Computed values

* Fe-Co-Pt compound FeCo4Pt (space group F-43m): HSE06 DOS near EF (about ±0.2 eV) 0.504 states/eV per atom, spin polarization near the Fermi level -52.37 %, maximum spin magnetic moment on a single atom 3.406 μB
* C6H18Cr2N12 (space group R-3), +0.8% uniaxial strain along [1-100]: PBEsol+DMFT largest screened d-shell local moment in the paramagnetic phase 3.102 μB, maximum short-time (τ = 0) d-shell moment 3.257 μB